{"compound": "Na2TiCl6", "space_group": "P-31m", "method": "r2SCAN+rVV10", "formation energy [eV per atom]": -2.0}
{"compound": "Ba₂ZnSb", "space_group": "Fm-3m", "method": "DFT (r2SCAN)", "formation energy [eV per atom]": -0.7}
{"compound": "Hf2Br6Cl", "space_group": "C2/m", "method": "vdW-DF-cx", "formation energy [eV per atom]": -1.4}
{"compound": "SrAs2O6", "space_group": "P-31m", "method": "rev-vdW-DF2", "formation energy [eV per atom]": -1.9}